Simulation summary

Compound  System  Method  net unpaired spin on all hafnium atoms combined [electrons]  net unpaired spin on all oxygen atoms combined [electrons]  net unpaired spin on all tellurium atoms combined [electrons]
monoclinic HfO2  Te_O, charge -1, spin 1/2, on the O site with 3 Hf at a mean 2.08 Å, about C1 symmetry  HSE06  0.68  0.31  0.01